formula & symmetry & system & theory & remark & maximum power factor per unit relaxation time (PF/τ) at room temperature [×10¹⁰ W/(m K² s)] & maximum power factor per unit relaxation time (PF/τ) at 600 K [×10¹⁰ W/(m K² s)] & maximum power factor per unit relaxation time (PF/τ) at 900 K [×10¹⁰ W/(m K² s)] \\
\hline
Sr3La4O9 & Cc & holes & HSE06+SOC & - & 9.0 & 11 & 13 \\
AuCu₂AsSe₄ & I4̄2m & p-type carriers & r2SCAN+SOC & The undoped crystal's own electrons and holes change the coefficient by 10 μV/K or more up to 10²¹ per cm³ at 300 K, up to 10²¹ at 600 K and up to 10²¹ at 900 K, and the second set's often at heavier doping and lower temperature too. Those values hang on the overlap, and on giving electrons and holes the same relaxation time. r2SCAN can close a real gap & 5.9 & 21 & 31 \\